{"formula": "simple cubic Bi", "sg": "Pm-3m", "xc": "r²SCAN+D3(BJ)", "remark": "doubtful", "Fermi-surface average of vF [10⁵ m/s]": 17.32}
{"formula": "YNbMo2", "sg": "P2/m, no. 10", "xc": "DFT-PBE", "remark": "doubtful", "Fermi-surface average of vF [10⁵ m/s]": 3.599}
{"formula": "TbN", "sg": "Fm-3m, no. 225", "case": "under uniaxial strain of +1.6% in the [111] direction", "xc": "DFT-PBE", "Fermi-surface average of vF [10⁵ m/s]": 0.845, "largest local spin magnetic moment μ_spin [μ_B]": 5.874, "energy relative to the unstrained structure [meV/atom]": 2.879, "longitudinal stress in uniaxial tension (+) or compression (−) [GPa]": 4.214, "experimental value": "unstrained TbN (rock salt, Fm-3m): ordered moment 7 μB (for Tb)"}
{"formula": "InAlNSb", "sg": "P3m1, no. 156", "xc": "PBE+D4", "remark": "doubtful", "Fermi-surface average of vF [10⁵ m/s]": 4.415}
{"formula": "Co3Fe", "sg": "Pm-3m, no. 221", "xc": "optB88-vdW", "remark": "doubtful", "Fermi-surface average of vF [10⁵ m/s]": 2.994}
{"formula": "NaSb", "sg": "P63/mmc", "case": "started as wurtzite", "xc": "DFT-PBE", "remark": "doubtful", "Fermi-surface average of vF [10⁵ m/s]": 3.324}
{"formula": "WMoN2", "sg": "Pmm2", "case": "-2% uniaxial strain along [100]", "xc": "DFT (LDA)", "Fermi-surface average of vF [10⁵ m/s]": 5.368}
{"formula": "body-centered cubic Au", "xc": "DFT (r2SCAN)", "Fermi-surface average of vF [10⁵ m/s]": 14.64, "single-crystal elastic constant C11 [GPa]": 144.4, "single-crystal elastic constant C12 [GPa]": 154.2, "single-crystal elastic constant C44 [GPa]": 54.89}
{"formula": "NbN", "sg": "Fm-3m", "xc": "DFT-PBE", "Fermi-surface average of vF [10⁵ m/s]": 8.640}
{"formula": "Ga2NSb", "sg": "P3m1, no. 156", "xc": "DFT-PBE", "remark": "doubtful", "Fermi-surface average of vF [10⁵ m/s]": 4.697}
{"formula": "NiCu", "sg": "Pm-3m, no. 221", "xc": "RPBE", "Fermi-surface average of vF [10⁵ m/s]": 2.174, "largest local spin magnetic moment μ_spin [μ_B]": 0.168}
{"formula": "InGaS2", "sg": "P4/mmm, no. 123", "xc": "r²SCAN+D3(BJ)", "remark": "doubtful", "Fermi-surface average of vF [10⁵ m/s]": 8.674}
{"formula": "Ti2CuAl", "sg": "Pmmm, no. 47", "xc": "WC", "remark": "doubtful", "Fermi-surface average of vF [10⁵ m/s]": 3.006}
{"formula": "L12 Fe3Ga", "case": "under uniaxial strain of +1.5% in the [001] direction", "xc": "DFT-PBEsol", "Fermi-surface average of vF [10⁵ m/s]": 2.773, "largest local spin magnetic moment μ_spin [μ_B]": 2.383, "energy relative to the unstrained structure [meV/atom]": 0.636, "longitudinal stress in uniaxial tension (+) or compression (−) [GPa]": 1.205, "experimental value": "unstrained Fe3Ga (Fm-3m): ordered moment 2.18 μB (for Fe, 298 K, site D)"}
{"formula": "YSn3", "sg": "Fm-3m, no. 225", "case": "at 2 gigapascals", "xc": "DFT-PBEsol", "remark": "doubtful", "Fermi-surface average of vF [10⁵ m/s]": 6.129}
{"formula": "LiCd", "sg": "Pm-3m", "xc": "DFT-PBEsol", "remark": "doubtful", "Fermi-surface average of vF [10⁵ m/s]": 10.91}